Computed values

Calculations on V₂GaC(0001) covered by YbIn(111) with r²SCAN+rVV10 yield an ideal work of separation of 2.93 J m⁻², a minimum atom–atom distance between film and substrate of 2.80 Å and a CPD of -0.430 eV. Calculations on WSe₂(0001) on an InAs(111)A substrate with r²SCAN+rVV10 with HSE06 band edges yield a valence band lineup (WSe₂ measured from InAs) of -0.719 eV and a conduction band lineup (WSe₂ measured from InAs) of 0.405 eV.